r2SCAN predicts that FeV₂Te₄ (C2/m) has a mean Bader charge (Fe) of 0.74 e, a mean Bader charge (V) of 1.12 e and a mean Bader charge (Te) of -0.75 e.
r2SCAN+U gives NaCu3Ru4O12 (Im-3) a mean Bader charge (Na) of 0.90 e, a mean Bader charge (Cu) of 1.22 e, a mean Bader charge (Ru) of 1.92 e and a mean Bader charge (O) of -1.02 e.
r2SCAN gives ZrCoIn (Pmma) a mean Bader charge (Zr) of 1.39 e, a mean Bader charge (Co) of -1.05 e and a mean Bader charge (In) of -0.34 e.
r2SCAN+U predicts that Sr2NiMoO6 (P21/c) has a mean Bader charge (Sr) of 1.64 e, a mean Bader charge (Ni) of 1.38 e, a mean Bader charge (Mo) of 2.88 e and a mean Bader charge (O) of -1.26 e.